First-principles data

According to transition-state theory on rev-vdW-DF2//r2SCAN+rVV10 (no better than guessing on published processes), the initial uptake of MoF6 with no inhibitor on bare TiC(100) compared with a-Si3N4 terminated by 4.3 NH2 and 4.3 NH groups per nm² (precursor supplied at 10 Pa) (remark: this method missed its lab check on sticking probabilities; first steps on ideal surfaces, not a film's selectivity; one patch of a glass that a learned potential made; the slab has a lower form; this approach missed its lab check on selectivity; uptake on TiC(100) may be too high) has a log10 of the uptake rate on TiC(100) over that on Si3N4 (250 °C) of 2.2, a log10 of the uptake rate on TiC(100) over that on Si3N4 (400 °C) of 2.9 and a log10 of the uptake rate on TiC(100) over that on Si3N4 (550 °C) of 3.3.